compound  space group  functional  result
Ti4MnBi2  I4/mcm  r2SCAN  largest atomic magnetic moment 2.33 μB; saturation magnetisation μ_0M_s 0.08 T; absolute DOS spin polarization at EF 78 %; E(lowest non-FM order) − E(FM) 27 meV per magnetic atom
Ru2WO7  P21/c  r2SCAN+rVV10  largest atomic magnetic moment 0.92 μB; saturation magnetisation μ_0M_s 0.00 T; E(lowest non-FM order) − E(FM) -55 meV per magnetic atom